Computed values

1. adlayer of atomic Si on Si-terminated hexagonal MoSi2(10-11), surface cell area 1.07 nm²: rev-vdW-DF2 (remark: not checked against measurements; lies above a mixture of thinner and denser layers in rev-vdW-DF2) adlayer formation energy per adsorbate at 13.1/nm², with gaseous SiH₄ and H₂ as reference states -0.13 eV
2. low-density amorphous InGaZnO₄ (5.53 g/cm³), Ga atom (bonded to 4 O; 3.61 Å from the defect) at an O vacancy (charge +2; the missing O was bonded to 3 In and 1 Ga; nearest metals Ga at 2.1 Å, In at 2.3 Å, In at 2.6 Å, In at 2.6 Å and Ga at 3.3 Å): HSE06 on r2SCAN geometries (remark: such values missed their lab check; a learned potential made the glass; includes a lasting rearrangement of the glass; the sign means little, as η is near 1) quadrupole interaction constant C_Q of the ⁷¹Ga nucleus -29.2 MHz
3. thermal ALD of NbSi2 on Si-terminated NbSi2(10-12) from NbBr5, then SiH3N(CH3)2, doses: 10 Pa for 2 s then 100 Pa for 10 s, with 5 s purges: a mean-field microkinetic model on rev-vdW-DF2 (worse than guessing on published processes) (remark: this model missed its lab check; some by-products' volatility is assumed; saturation is unsure, as dense layers rebuild the surface; no growth of NbSi2, with solid C favoured; that may be false, as this functional puts deposition too far uphill; the amount may depend on the film's assumed reach) net growth per cycle (GPC) of Nb at 200 °C -0.13 atoms/nm², net growth per cycle (GPC) of Si at 200 °C -0.27 atoms/nm²
4. polar Pca2₁ Hf₀.₅Zr₀.₅O₂ containing La on 6.25% of cation sites together with compensating O-site vacancies on 1.56% of O sites, (111) layer strained biaxially by -1%, random alloy modelled by a single Hf₁₅Zr₁₅La₂O₆₃ SQS, no domain walls, long axis as 1 and polarization direction as 3, fluorite taken as the nonpolar reference: r2SCAN+rVV10 (remark: not checked against measurements) effective piezoelectric coefficient d33,f of a clamped film along the film normal -4.66 pm/V